* tetragonal Ta₂MnNi in P4/mmm: r2SCAN meta-GGA electronic DOS in a window of about ±0.2 eV centered on the Fermi energy 0.888 states/eV per atom, avg. Fermi velocity v_F 3.289 10⁵ m/s
* hexagonal Cr₂N: HSE06 hybrid DFT electronic DOS in a window of about ±0.2 eV centered on the Fermi energy 0.551 states/eV per atom, shear modulus (VRH average) 156.2 GPa, Young's modulus E in the Hill approximation 405.0 GPa, C11 540.6 GPa, C12 166.9 GPa, C13 284.3 GPa; vs experiment: Young's modulus = 313.8 GPa (hexagonal)